DFT results

We ran transition-state theory on rev-vdW-DF2//r²SCAN+rVV10 on the reaction O-Hf(MeCp)2(OMe)* + H2O → O-Hf(MeCp)(OH)(OMe)* + MeCpH (co-reactant's ligand exchange; following O-H* + Hf(MeCp)2Me(OMe) → O-Hf(MeCp)2(OMe)* + CH4; the grafted Hf is bonded to one O of the surface) on OH-terminated α-cristobalite SiO2(101), 4.9 single SiOH/nm² (1.63 nm² supercell) (remark: r2SCAN+rVV10 missed its lab check on barriers; a higher saddle may lie on the way) and found that its log₁₀ of the rate of crossing the barrier from the gas, per free site, in s⁻¹, at p = 1 Torr and T = 100 °C is -2.7, its log₁₀ of the rate of crossing the barrier from the gas, per free site, in s⁻¹, at p = 1 Torr and T = 200 °C is -1.7, its log₁₀ of the rate of crossing the barrier from the gas, per free site, in s⁻¹, at p = 1 Torr and T = 300 °C is -1.0, its log₁₀ of the rate of crossing the barrier from the gas, per free site, in s⁻¹, at p = 1 Torr and T = 400 °C is -0.5, its log10[k(100 °C)/s⁻¹], starting from the adsorbed state is -0.2 and its log10[k(200 °C)/s⁻¹], starting from the adsorbed state is 2.6.

When the reaction Si2H6(g) + H* → Si2H5* + H2(g) (exchange with a surface group; the molecule's Si atom gives one of its own H atoms to the leaving group, and takes the surface's) at a surface Si atom that is rebonded to a step on H-covered Si(001)-2×1 with rebonded SB steps (4.73 nm² cell) is calculated with transition-state theory on rev-vdW-DF2//r²SCAN+rVV10 (remark: not checked against measurements), the log₁₀ of the rate of crossing the barrier from the gas, per free site, in s⁻¹, at p = 1 Torr and T = 400 °C is -9.0, the log₁₀ of the rate of crossing the barrier from the gas, per free site, in s⁻¹, at p = 1 Torr and T = 600 °C is -6.0, the log₁₀ of the rate of crossing the barrier from the gas, per free site, in s⁻¹, at p = 1 Torr and T = 800 °C is -4.1, the log₁₀ of the rate of crossing the barrier from the gas, per free site, in s⁻¹, at p = 1 Torr and T = 1000 °C is -2.7, the log10[k(400 °C)/s⁻¹], starting from the adsorbed state is -1.1 and the log10[k(600 °C)/s⁻¹], starting from the adsorbed state is 2.3.

When the reaction N-SiH3* + N → N-SiH2* + NH (hydrogen abstraction by a radical; following N-H* + SiH3(NiPr2) → N-SiH3* + HNiPr2; the grafted Si is bonded to one NH of the surface) on β-Si3N4(0001) surface with 6.0 NH2/nm² and 6.0 NH/nm² (cell area 1.50 nm²) is calculated with transition-state theory on RPBE//r²SCAN+rVV10 (remark: not checked against measurements), the base-10 logarithm of the forward reaction rate (s⁻¹ per vacant site) for the gaseous reactant at 1 Torr and 100 °C is 2.7, the base-10 logarithm of the forward reaction rate (s⁻¹ per vacant site) for the gaseous reactant at 1 Torr and 200 °C is 3.2, the base-10 logarithm of the forward reaction rate (s⁻¹ per vacant site) for the gaseous reactant at 1 Torr and 300 °C is 3.5 and the base-10 logarithm of the forward reaction rate (s⁻¹ per vacant site) for the gaseous reactant at 1 Torr and 400 °C is 3.7.

When the etch step Br2(g) → Br (on 1 O) + Br (on 1 Ti) (Br2 breaking its Br-Br bond) on bare rutile TiO2(110) (1.15 nm² cell) is calculated with transition-state theory on r²SCAN+rVV10 (remark: not checked against measurements; sensitive to the slab's thickness), the log10 of the rate per vacant site in s⁻¹ for barrier crossing from the gas phase, 1 Torr and 250 °C is -1.1, the log10 of the rate per vacant site in s⁻¹ for barrier crossing from the gas phase, 1 Torr and 600 °C is 0.1, the log10 of the kinetic constant in s⁻¹ for the adsorbed molecule passing over the barrier at 25 °C is -3.5, the log10 of the kinetic constant in s⁻¹ for the adsorbed molecule passing over the barrier at 250 °C is 3.2 and the log10 of the kinetic constant in s⁻¹ for the adsorbed molecule passing over the barrier at 600 °C is 6.7.

We ran transition-state theory on RPBE//r²SCAN+rVV10 on the reaction SiF4(g) → SiF3* + F* (dissociative adsorption; SiF3 goes to the C atom and F to the Si atom) at two bonded surface atoms (bare Si and bare C) on otherwise H-terminated 4H-SiC(11-20) (1.07 nm² supercell) (remark: r2SCAN+rVV10 missed its lab check on barriers) and found that its log₁₀ of the rate of crossing the barrier from the gas, per free site, in s⁻¹, at p = 1 Torr and T = 1100 °C is -0.3, its log₁₀ of the rate of crossing the barrier from the gas, per free site, in s⁻¹, at p = 1 Torr and T = 1350 °C is 0.2 and its log₁₀ of the rate of crossing the barrier from the gas, per free site, in s⁻¹, at p = 1 Torr and T = 1600 °C is 0.5.

We ran transition-state theory on HSE06-D3(BJ)//r²SCAN+rVV10 on the reaction SiH4(g) + H* → SiH3* + H2(g) (exchange with a surface group; the molecule's H atom bonds to the surface group's H atom, and the rest of the molecule stays on the surface) at a surface P atom on H:In0.5Ga0.5P(001)-2×2 (one hydrogen atom per dimer, 1.28 nm² surface cell) (remark: not checked against measurements; one random arrangement of the alloy) and found that its log₁₀ of the rate of crossing the barrier from the gas, per free site, in s⁻¹, at p = 1 Torr and T = 400 °C is -7.1, its log₁₀ of the rate of crossing the barrier from the gas, per free site, in s⁻¹, at p = 1 Torr and T = 550 °C is -5.3, its log₁₀ of the rate of crossing the barrier from the gas, per free site, in s⁻¹, at p = 1 Torr and T = 700 °C is -4.1, its log10[k(400 °C)/s⁻¹], starting from the adsorbed state is -1.0, its log10[k(550 °C)/s⁻¹], starting from the adsorbed state is 1.2 and its log10[k(700 °C)/s⁻¹], starting from the adsorbed state is 2.7.

When the reaction SiH2Cl2(g) → SiH2Cl* + Cl* (dissociative adsorption) at the two atoms of one dimer (bare Ge and bare Ge) on otherwise H-covered Si(001)-2×1 (2.36 nm² cell) is calculated with transition-state theory on ωB97M-V//r²SCAN+rVV10 (remark: r2SCAN+rVV10 missed its lab check on barriers), the log₁₀ of the rate of crossing the barrier from the gas, per free site, in s⁻¹, at p = 1 Torr and T = 400 °C is 1.5, the log₁₀ of the rate of crossing the barrier from the gas, per free site, in s⁻¹, at p = 1 Torr and T = 600 °C is 1.5, the log₁₀ of the rate of crossing the barrier from the gas, per free site, in s⁻¹, at p = 1 Torr and T = 800 °C is 1.5, the log₁₀ of the rate of crossing the barrier from the gas, per free site, in s⁻¹, at p = 1 Torr and T = 1000 °C is 1.6, the log10[k(400 °C)/s⁻¹], starting from the adsorbed state is 8.7 and the log10[k(600 °C)/s⁻¹], starting from the adsorbed state is 9.4.

We ran transition-state theory on ωB97M-V//r²SCAN+rVV10 on the ligand transfer F* + SiCl3(CH3) → Cl* + SiFCl2(CH3), which hands Cl to a top Hf atom (originally bonded to 5 F and 3 O) on fluorinated monoclinic HfO2(-111), with 18.3 F per nm² (1.31 nm² cell) (remark: r2SCAN+rVV10 missed its lab check on barriers; the products lie above the transition state; the starting site has a lower form; the surface is metastable, as it has a lower form) and found that its log10 of the rate per vacant site in s⁻¹ for barrier crossing from the gas phase, 1 Torr and 150 °C is -6.8, its log10 of the rate per vacant site in s⁻¹ for barrier crossing from the gas phase, 1 Torr and 250 °C is -5.5, its log10 of the rate per vacant site in s⁻¹ for barrier crossing from the gas phase, 1 Torr and 350 °C is -4.7, its log10 of the kinetic constant in s⁻¹ for the adsorbed molecule passing over the barrier at 150 °C is -1.1, its log10 of the kinetic constant in s⁻¹ for the adsorbed molecule passing over the barrier at 250 °C is 1.2 and its log10 of the kinetic constant in s⁻¹ for the adsorbed molecule passing over the barrier at 350 °C is 2.8.

We ran transition-state theory on rev-vdW-DF2//r²SCAN+rVV10 on the reaction AsH3(g) → AsH2* + H* (dissociative adsorption) at the two atoms of one dimer (bare Ge and bare Ge) on otherwise H-covered Ge(001)-2×1 (2.56 nm² cell) (remark: r2SCAN+rVV10 missed its lab check on barriers) and found that its log₁₀ of the rate of crossing the barrier from the gas, per free site, in s⁻¹, at p = 1 Torr and T = 300 °C is 1.5, its log₁₀ of the rate of crossing the barrier from the gas, per free site, in s⁻¹, at p = 1 Torr and T = 400 °C is 1.7, its log₁₀ of the rate of crossing the barrier from the gas, per free site, in s⁻¹, at p = 1 Torr and T = 500 °C is 1.8, its log10[k(300 °C)/s⁻¹], starting from the adsorbed state is 7.1, its log10[k(400 °C)/s⁻¹], starting from the adsorbed state is 7.9 and its log10[k(500 °C)/s⁻¹], starting from the adsorbed state is 8.5.

When the reaction (O)2GaEt* + H2O → (O)2Ga(OH)* + C2H6 (co-reactant's ligand exchange; following O-H* + GaEt3 → O-GaEt2* + C2H6 and then O-H* + O-GaEt2* → (O)2GaEt* + C2H6; the grafted Ga is bonded to two O and two OH of the surface) on hydroxylated β-Ga2O3(010) with 5.8 terminal and 5.8 bridging OH/nm² (1.37 nm² supercell) is calculated with transition-state theory on ωB97M-V//r²SCAN+rVV10 (remark: r2SCAN+rVV10 missed its lab check on barriers; a higher saddle may lie on the way; the barrier may be largely the molecule's release from another site), the log₁₀ of the rate of crossing the barrier from the gas, per free site, in s⁻¹, at p = 1 Torr and T = 200 °C is -2.3, the log₁₀ of the rate of crossing the barrier from the gas, per free site, in s⁻¹, at p = 1 Torr and T = 300 °C is -1.7, the log₁₀ of the rate of crossing the barrier from the gas, per free site, in s⁻¹, at p = 1 Torr and T = 400 °C is -1.2, the log10[k(100 °C)/s⁻¹], starting from the adsorbed state is -6.0, the log10[k(200 °C)/s⁻¹], starting from the adsorbed state is -2.1 and the log10[k(300 °C)/s⁻¹], starting from the adsorbed state is 0.5.